Simulation summary

A gain peak (mostly the O-H stretch of hydrogen-bonded OH bonded to Ge) in the infrared difference spectrum (after less before, reacting groups only, field normal to the surface, 20 cm-1 line width) of the step Ge-O-H* + Hf(NMe2)4 → Ge-O-Hf(NMe2)3* + HNMe2 (earlier: GeCl4 binds at O-H and loses Cl as HCl, then H2O replaces the grafted group's Cl with OH, releasing HCl (three times)) on Q³ α-cristobalite SiO2(101) surface (4.9 SiOH nm⁻²) (in-plane cell area of 1.6 nm²) was studied in r2SCAN+rVV10 (remark: not checked against measurements; the product may have lower forms), where its IR intensity gain per cell, expressed as a single line of equal peak height equals 27 km/mol.
an O dangling bond (backed by one Si) with added CH3 near the interface of SiO2 on the polar faces of 4H-SiC (3.3 Å inside the amorphous SiO2 layer from interface 1, which it forms with the Si face ((0001)) of 4H-SiC) was studied in HISS (remark: one site in one model; the site was built around H, so may be tight; a lower structure may be missing; not checked against measurements), where its CH3-radical binding energy (bound if >0), q = 0 before and after binding equals 3.30 eV, its binding energy (positive if bound) relative to a free CH3 radical (Fermi level at the VBM of 4H-SiC) equals 5.34 eV, its binding energy (positive if bound) relative to a free CH3 radical (Fermi level at mid-gap of 4H-SiC) equals 2.99 eV and its binding energy (positive if bound) relative to a free CH3 radical (Fermi level at the CBM of 4H-SiC) equals 1.15 eV.
Within r2SCAN, Se on Si's site next to interstitial Ni in diamond cubic Si (space group Fd-3m) (net spin 0 μB at charge +2 and 1 μB at charge +1) (remark: such barriers missed their lab check, and real ones can be far lower) is found to have a Marcus barrier height for electron trapping at the defect with charge +2 of 1.96 eV, a classical barrier for hole capture at charge state +1 (configuration-coordinate diagram) of 0.04 eV and a Marcus activation energy for hole capture by the defect in charge state +1 of 0.04 eV.
atomic P adsorbate/RuAl(110) (mixed Al/Ru termination) was studied in optB88-vdW//rev-vdW-DF2 (remark: the same calculation in rev-vdW-DF2 missed its lab check), where its formation energy relative to PH3(g) and H2(g) equals -1.94 eV.
Within r2SCAN, Mg on Si's site next to interstitial H in β-Si3N4 (space group P63/m) (net spin 1 μB at charge -2 and 0 μB at charge -3) (remark: one charge is never the lowest (negative U); it has rearranged away from the named sites; the pair isn't bound at some charges; such energies were too low in their lab check) is found to have a vertical emission energy for radiative electron capture at charge state -2 of 0.08 eV, a vertical photoionisation energy for electron release from charge state -3 of 3.78 eV, a vertical transition energy for radiative hole capture, initial charge state -3 of 1.21 eV and a vertical excitation energy from the VBM to the defect level, initial charge state -2 of 4.91 eV.
an excess Ge atom in non-crystalline Ta50N32O18 (largest-void insertion with ionic relaxation, mean of the per-site values) was studied in r2SCAN (remark: not checked against measurements; a learned potential made the glass), where its solution energy referenced to bulk Ge equals 0.75 eV.
non-polar orthorhombic (Pbcn) HfO2 with Y on 6.25% of the cation sites and compensating vacancies on 1.56% of the O sites, with the dopants filling adjacent cation planes in turn, normal to the polar phase's c axis (relaxed lattice, Hf30Y2O63 simulation cell) was studied in r2SCAN (remark: not checked against measurements), where its energy relative to the polar o-phase (Pca2_1) equals 39.4 meV per formula unit.
Within r2SCAN + defect scattering theory, the N-vacancy pair (N_i–Vac_Al) in AlIr (space group Pm-3m) (remark: not checked against measurements; only metastable, as the same atoms are lower as a pair) is found to have a specific residual resistivity (dilute limit) of 40.4 μΩ cm per at.%.